Computed values

When HfNi₂Cu (space group I4/mmm) is calculated with r²SCAN, the cell volume per atom is 13.0 Å^3/atom.

We ran LDA on HfZrAg(110) surface (space group P4/mmm) (9.0-Å-thick slab) (remark: doubtful: it includes the strain energy of another functional's geometry) and found that its surface energy σ is 2.17 J m-2.